When O8 Se2 Tl3 (space group R-3m, rhombohedral) is calculated with r2SCAN+rVV10, the formation energy is -0.87 eV/atom. We ran r2SCAN meta-GGA on Hg1 Mn1 O6 Te1 (space group Pna2_1, orthorhombic) and found that its formation energy is -1.18 eV/atom. We ran r2SCAN meta-GGA on Al1 Cs1 Se2 (space group C2/c, monoclinic) and found that its formation energy is -1.39 eV/atom. When O8 Sc7 (space group Fm-3m, cubic) is calculated with r2SCAN meta-GGA, the formation energy is -3.35 eV/atom. When C5 Hf2 Nb4 Ti1 (space group C2/m, monoclinic) is calculated with r2SCAN meta-GGA, the formation energy is -0.77 eV/atom. We ran r2SCAN meta-GGA on Ca1 O4 Si1 Sr1 (space group P2_1/c, monoclinic) and found that its formation energy is -3.29 eV/atom. We ran vdW-DF3-opt2 on H2 K1 N1 (space group P2_1/m, monoclinic) and found that its formation energy is -0.41 eV/atom. In the lab, it shows a formation enthalpy of -128.9 kJ/mol (single crystal, 298 K). We ran r2SCANh on Bi1 Ca6 Cu5 Li1 P5 (space group P-62m, hexagonal) and found that its formation energy is -0.96 eV/atom. We ran r2SCAN meta-GGA on Al1 B2 Fe2 (space group Cmmm, orthorhombic) (non-spin-polarized) and found that its formation energy is -0.17 eV/atom. When Ga2 O12 Se4 Sr1 (space group P-1, triclinic) is calculated with r2SCAN meta-GGA, the formation energy is -1.49 eV/atom. When K1 Nb1 Te2 (space group P6_3/mmc, hexagonal) is calculated with r2SCAN+rVV10, the formation energy is -0.80 eV/atom. When Bi20 Cu12 K1 O24 Se10 Y2 (space group Pmm2, orthorhombic) is calculated with r2SCAN+rVV10, the formation energy is -1.09 eV/atom. When K28H26O (space group Cm) is calculated with r2SCAN+rVV10, the formation energy is -0.35 eV/atom. We ran r2SCAN+U+rVV10 on Bi1 Fe1 O4 (space group I4_1md, tetragonal) and found that its formation energy is -1.27 eV/atom. When YAlBr6 (space group C2/c) is calculated with r2SCAN meta-GGA, the formation energy is -1.70 eV/atom. When GeSb2Te (space group R3m) is calculated with r2SCAN+rVV10, the formation energy is -0.01 eV/atom. We ran r2SCAN meta-GGA on La4 Mg1 Ni1 (space group F-43m, cubic) and found that its formation energy is -0.16 eV/atom. We ran r2SCAN meta-GGA on CsRbTaVN4 (space group I-4) and found that its formation energy is -1.02 eV/atom. When Co3 Cu2 Hf3 Sb3 Sc2 Sn2 (space group R3m, rhombohedral) is calculated with r2SCAN meta-GGA, the formation energy is -0.64 eV/atom. We ran DFT (PBEsol) on Os5 Si1 Ti4 (space group P4/mmm, tetragonal) and found that its formation energy is -0.65 eV/atom. We ran r2SCAN+rVV10 on Cl2 S3 Zn4 (space group Pmn2_1, orthorhombic) and found that its formation energy is -1.06 eV/atom. When Al2 Ba2 Ge1 Li2 Mg2 N8 Si1 (space group P1, triclinic) is calculated with r2SCAN meta-GGA, the formation energy is -1.04 eV/atom. We ran HSE06 hybrid DFT on Ca2RhNbO6 (space group P21/c) and found that its formation energy is -2.54 eV/atom. When InAlO3 (space group Pna21) is calculated with HSE06 hybrid DFT, the formation energy is -2.32 eV/atom. When I1 Mg12 Sb1 Te10 (space group P-42m, tetragonal) is calculated with r2SCAN+rVV10, the formation energy is -0.96 eV/atom. We ran r2SCAN+rVV10 on Ag2 K4 Se1 (space group I-42d, tetragonal) and found that its formation energy is -0.39 eV/atom. When Pt8 Sb1 (space group I4/mmm, tetragonal) is calculated with r2SCAN meta-GGA, the formation energy is -0.09 eV/atom. When Ta3AlSi5 (space group C2) is calculated with DFT (PBEsol), the formation energy is -0.54 eV/atom. When Nb7Co6Au6Hg2Sn7 (space group Amm2) is calculated with r2SCAN meta-GGA, the formation energy is -0.15 eV/atom. When Ge1 Ti1 (space group Pnma, orthorhombic) is calculated with DFT (PBEsol), the formation energy is -0.67 eV/atom. When Cd1 K2 O2 (space group Pbcn, orthorhombic) is calculated with r2SCAN meta-GGA, the formation energy is -1.30 eV/atom. We ran r2SCAN meta-GGA on Hf8W4C11 (space group P63/mmc) (no spin) and found that its formation energy is -0.68 eV/atom.